DFT results

DFT (r2SCAN) predicts that GdLu3S6 (space group P21/m) has a specific heat at constant volume at 298 K of 0.263 J/(g K). r²SCAN+rVV10 gives BaAgAs (space group P63/mmc) a specific heat at constant volume at 298 K of 0.228 J/(g K). r²SCAN+rVV10 gives BaCa2Sb2 (space group P-3m1) a specific heat at constant volume at 298 K of 0.262 J/(g K). DFT (r2SCAN) gives KNbO(P2O7) (space group P21/c) a specific heat at constant volume at 298 K of 0.623 J/(g K). DFT (r2SCAN) predicts that Ba4Cu2O7 (space group P21/c) has a specific heat at constant volume at 298 K of 0.352 J/(g K). DFT (r2SCAN) gives Ba2Ag2SeSF2 (space group P4mm) a specific heat at constant volume at 298 K of 0.298 J/(g K). r²SCAN+U gives Mg14ZnMnO16 (space group Pmmm) a specific heat at constant volume at 298 K of 0.838 J/(g K). DFT (r2SCAN) predicts that AgZn2WO6 (space group P1) has a specific heat at constant volume at 298 K of 0.378 J/(g K). r²SCAN+rVV10 predicts that Mg2In2Se4S (space group P-3m1) has a specific heat at constant volume at 298 K of 0.338 J/(g K). r²SCAN+U+rVV10 predicts that Cs2MoCl6 (space group Fm-3m) has a specific heat at constant volume at 298 K of 0.370 J/(g K). r²SCAN+rVV10 gives Nb2O5 (space group P21/m) a specific heat at constant volume at 298 K of 0.486 J/(g K). r²SCAN+rVV10 predicts that Cs4SnBr6 (space group R-3c) has a specific heat at constant volume at 298 K of 0.240 J/(g K). r²SCAN+rVV10 gives defect chalcopyrite HgGa2Te4 a specific heat at constant volume at 298 K of 0.199 J/(g K). DFT (r2SCAN) gives Tm2SiO5 (space group P21/c) a specific heat at constant volume at 298 K of 0.321 J/(g K). r²SCAN+rVV10 gives Ca2SnBr6 (space group P-31m) a specific heat at constant volume at 298 K of 0.321 J/(g K). DFT (r2SCAN) predicts that La3AsO3 (space group C2/m) has a specific heat at constant volume at 298 K of 0.290 J/(g K). DFT (r2SCAN) gives RbCaH3 (space group Pm-3m) a specific heat at constant volume at 298 K of 0.645 J/(g K). r²SCAN+rVV10 gives La3MgAlSe7 (space group P63) a specific heat at constant volume at 298 K of 0.278 J/(g K). DFT (r2SCAN) gives RaNb2O6 (space group P21/c) a specific heat at constant volume at 298 K of 0.342 J/(g K). r²SCAN+rVV10 gives AgAlTeS (space group Cc) a specific heat at constant volume at 298 K of 0.309 J/(g K). DFT (r2SCAN) gives La(SeO4)F (space group C2/m) a specific heat at constant volume at 298 K of 0.446 J/(g K). DFT (r2SCAN) gives ordered MgSn0.5Si0.5N2 (space group I-42m) a specific heat at constant volume at 298 K of 0.527 J/(g K). DFT (r2SCAN) gives Pr2ThS5 (space group Pnma) a specific heat at constant volume at 298 K of 0.275 J/(g K). DFT (r2SCAN) predicts that HfNiGe (space group F-43m) has a specific heat at constant volume at 298 K of 0.225 J/(g K).